In₆N₅As in R3, Ti incorporated on the In sublattice (Ti_In) (site 1 of 4), doped with 16.7% titanium; r2SCAN meta-GGA; calculated widest band gap in the vicinity of the Fermi level 0.728 eV; calculated energy gap between occupied and unoccupied states 0.000 eV